Calculated properties

Compound & Symmetry & System & Method & Remark & n_H(295 K) from the magnitude of the mean Hall coefficient [×10²² cm⁻³] & Hall-effect mobility at 295 K per nm of carrier mean free path [cm²/Vs] \\
\hline
Ga2Li3 & R-3m, rhombohedral & r2SCAN structure & r2SCAN + Boltzmann transport with a constant mean free path & this method missed its lab check & 1.96 & 2.05 \\
Bi3Ni & Pnma, orthorhombic & r2SCAN structure, axes b < a < c & r2SCAN + SOC + Boltzmann transport with a constant mean free path & the same calculation in r2SCAN missed its lab check; without dispersion, so weakly bound layers or chains may lie too far apart; so anisotropic that a polycrystal's value can lie far from the mean & 2.65 & 0.797 \\
B2 BeRh & - & r2SCAN structure & r2SCAN + Boltzmann transport with a constant mean free path & this method missed its lab check & 4.43 & 2.57 \\
Ir2LaB2C & I4/mmm, tetragonal & r2SCAN structure & LAK + Boltzmann transport with a constant mean free path & the same calculation in r2SCAN missed its lab check & 2.03 & 2.39 \\
elemental rubidium (Rb) & Im-3m, cubic & r2SCAN structure & PBEsol + Boltzmann transport with a constant mean free path & the same calculation in r2SCAN missed its lab check & 1.05 & 2.24 \\
BaPt2Ga2 & P21/c & r2SCAN structure, axes b < c < a & PBEsol + Boltzmann transport with a constant mean free path & the same calculation in r2SCAN missed its lab check; so anisotropic that a polycrystal's value can lie far from the mean & 1.34 & 1.58 \\
CoSb2 & Pnnm & r2SCAN structure, axes c < a < b & PBEsol + Boltzmann transport with a constant mean free path & the same calculation in r2SCAN missed its lab check; so anisotropic that a polycrystal's value can lie far from the mean & 0.890 & 2.76 \\
Sn7Ir5 & I4mm, tetragonal & r2SCAN structure & r2SCAN + SOC + Boltzmann transport with a constant mean free path & the same calculation in r2SCAN missed its lab check & 0.521 & 4.13 \\
Ni12Y2As7 & P-6, hexagonal & r2SCAN structure & r2SCAN + SOC + Boltzmann transport with a constant mean free path & the same calculation in r2SCAN missed its lab check; so anisotropic that a polycrystal's value can lie far from the mean & 0.809 & 2.81 \\
Nb5Ba2O9 & P4/mmm, tetragonal & r2SCAN structure & HSE06 + Boltzmann transport with a constant mean free path & the same calculation in r2SCAN missed its lab check; so anisotropic that a polycrystal's value can lie far from the mean & 1.65 & 1.16 \\
tantalum dihydride (TaH2) & Fm-3m, cubic & r2SCAN structure & HSE06 + Boltzmann transport with a constant mean free path & the same calculation in r2SCAN missed its lab check & 3.75 & 2.23 \\
Ir3LaB2 & P6/mmm, hexagonal & r2SCAN structure & r2SCAN + Boltzmann transport with a constant mean free path & this method missed its lab check; so anisotropic that a polycrystal's value can lie far from the mean & 1.97 & 1.83 \\
TiRuGe & Ima2 & r2SCAN structure, axes c < a < b & r2SCAN + Boltzmann transport with a constant mean free path & this method missed its lab check; the bands' parts of the mean Hall coefficient nearly cancel, so unequal scattering could change even its sign; so anisotropic that a polycrystal's value can lie far from the mean & 4.62 & 0.317 \\
SnPb3Zr5 & P63/mcm, hexagonal & r2SCAN structure & LAK + Boltzmann transport with a constant mean free path & the same calculation in r2SCAN missed its lab check; so anisotropic that a polycrystal's value can lie far from the mean & 2.78 & 0.963 \\
Cu4Nb5Si4 & I4/m, tetragonal & r2SCAN structure & r2SCAN + SOC + Boltzmann transport with a constant mean free path & the same calculation in r2SCAN missed its lab check & 4.22 & 0.513 \\
L21 AlScPd2 & - & r2SCAN structure & LAK + Boltzmann transport with a constant mean free path & the same calculation in r2SCAN missed its lab check; the lattice has imaginary phonons at 295 K in one or more functionals & 4.89 & 1.33 \\
Cu6BaAs2 & P4/mmm, tetragonal & r2SCAN structure & HSE06 + Boltzmann transport with a constant mean free path & the same calculation in r2SCAN missed its lab check & 2.13 & 1.35 \\
epsilon-hafnium(II) hydride & I4/mmm, tetragonal & r2SCAN structure & PBEsol + Boltzmann transport with a constant mean free path & the same calculation in r2SCAN missed its lab check & 1.61 & 2.11 \\
Ru2CaGe2 & I4/mmm, tetragonal & r2SCAN structure & LAK + Boltzmann transport with a constant mean free path & the same calculation in r2SCAN missed its lab check; so anisotropic that a polycrystal's value can lie far from the mean & 0.749 & 3.49 \\
InPd5As & P4/mmm, tetragonal & r2SCAN structure & LAK + Boltzmann transport with a constant mean free path & the same calculation in r2SCAN missed its lab check & 4.81 & 0.416 \\
Mo3S3Br & R-3, rhombohedral & r2SCAN structure & r2SCAN + SOC + Boltzmann transport with a constant mean free path & the same calculation in r2SCAN missed its lab check & 3.47 & 0.446 \\
Ta5As4 & I4/m, tetragonal & r2SCAN structure & HSE06 + Boltzmann transport with a constant mean free path & the same calculation in r2SCAN missed its lab check; so anisotropic that a polycrystal's value can lie far from the mean & 0.679 & 2.91 \\
Pt3Ta & P21/m, monoclinic & r2SCAN structure, axes a < b < c & PBEsol + Boltzmann transport with a constant mean free path & the same calculation in r2SCAN missed its lab check; so anisotropic that a polycrystal's value can lie far from the mean & 1.06 & 2.14 \\
ZrGa2-type TiAl2 & - & r2SCAN structure, axes a < c < b & PBEsol + Boltzmann transport with a constant mean free path & the same calculation in r2SCAN missed its lab check & 5.50 & 0.607 \\